formula & space group & system & method & remark & result \\
\hline
amorphous Ga-Zn oxide (Ga:Zn = 1:5) & - & O atom (bonded to 3 Zn; 3.96 Å from the defect) at interstitial H (charge -1; as H on metal; nearest metals Ga at 1.6 Å, Zn at 2.0 Å, Zn at 2.8 Å, Zn at 2.9 Å and Zn at 3.1 Å) & HSE06 on r2SCAN geometries & such values missed their lab check; a learned potential made the glass; usually not the lowest form at this charge; includes a lasting rearrangement of the glass & ¹⁷O quadrupolar coupling constant C_Q 4.67 MHz \\
the reaction AlCl2I* → AlCl2* + I* on Al-terminated θ-CuAl2(001) & - & - & rev-vdW-DF2 & this method missed its lab check & Ea from the adsorbed reactant 0.29 eV; transition-state energy relative to the gas-phase reactant -1.70 eV \\
aqueous cleavage of the Ge-H bond of GeH(GeH3)2-H (a cluster model of germanium) by HO2⁻ (keeping its O-O bond) & - & 3 further explicit waters, etchant at 1 mol/L, direct path with no adduct & PBE0-D3(BJ)/SMD//B3LYP-D4 & this method missed its lab check; ωB97M-V's barriers for Ge and SiGe are far above those from measured etch rates & Gibbs energy of activation at 25 °C taken as the largest increase from the reactants or any preceding minimum 118.5 kJ/mol; common logarithm of the transition-state theory (TST) rate per bond per second in 1 molar etchant at 25 °C -8.0 \\
reaction VBr4(g) → VBr3(g) + Br(g) & - & - & B2GP-PLYP-D3(BJ)//ωB97X-D3(BJ) & not checked against measurements; an electronic state is unsure & bond dissociation energy D_0 3.05 eV \\
free-standing 2H-WS2 monolayer with Au at the W site & - & - & r2SCAN+rVV10 & such values missed their lab check & double acceptor level (-1/-2) above Ev 2.53 eV; double acceptor level (-1/-2) below Ec -0.55 eV; (-1/-2) charge transition level relative to the vacuum level -3.42 eV \\
cyclo-CH2CH2CH2CH2CH2CH adsorption structure on Mo(110) & - & - & optB88-vdW//rev-vdW-DF2 & the same calculation in rev-vdW-DF2 missed its lab check & ΔE_form (ref. CH4(g) and H2(g)) 3.54 eV \\
substitutional Al on an Ga site with added F near the amorphous Al2O3/amorphous InGaZnO4 interface & - & 2.2 Å into the amorphous InGaZnO4 from interface 1 & HSE06 hybrid DFT & one site in one model; includes a wider rearrangement of the stack; not checked against measurements & binding energy (positive if bound) relative to interstitial F 6.3 Å into the amorphous InGaZnO4, Fermi level at the VBM of amorphous InGaZnO4 -3.08 eV \\
amorphous HfO2 on an amorphous InGaZnO4 substrate & - & mean line of the regular Zn atoms inside the amorphous InGaZnO4 in a stack & HSE06 ΔSCF & one small model of the interface & XPS binding energy of Zn 2p3/2 from the valence-band edge of amorphous InGaZnO4, with single-line calibration to experiment 1019.10 eV \\
2×1-reconstructed Si(100) slab with both atoms of every dimer singly Cl-terminated & - & surface Si atom (bonded to Cl and 2 Si, and to C of the adsorbate; 1.8 Å below the adsorbate-free surface's top heavy atom) beside reacted CF3COOH (inserted into a surface Si-Si bond), coverage 0.85 per nm² & r2SCAN on r2SCAN+rVV10 geometries & other products may be lower & Bader effective charge of silicon in the ground state 1.23 e; Bader charge of Si with the core hole (hole charge included) 0.23 e \\
SF4 adsorbed on amorphous HfO2 with 6.7 OH per nm² & - & coverage 0.84 per nm², intact & RPBE-D3//r2SCAN+rVV10 & not checked against measurements; one small patch, and a learned potential made the glass & electronic adsorption energy ΔE_ads, exothermic negative -0.53 eV \\
substitutional point defect In_N in an unsupported h-BN monolayer & - & - & r2SCAN+rVV10 & a further charge may be stable & stable defect charge q (EF = midgap) 0.00 e \\
Al5Mo & R-3c, no. 167 & 0.2 at.% excess Mo & PBEsol + transition-state theory with r2SCAN vibrations & the same calculation in r2SCAN missed its lab check on diffusion in compounds; a lower path may exist & Arrhenius activation energy of the basal-plane mass-transport diffusion coefficient of Mo (not the tracer coefficient) at 300 °C 2.11 eV; log10 of the mass-transport (not tracer) diffusion coefficient of Mo in cm²/s at 100 °C in the basal plane -32.4; log10 of the mass-transport (not tracer) diffusion coefficient of Mo in cm²/s at 300 °C in the basal plane -22.4; log10 of the mass-transport (not tracer) diffusion coefficient of Mo in cm²/s at 400 °C in the basal plane -19.7 \\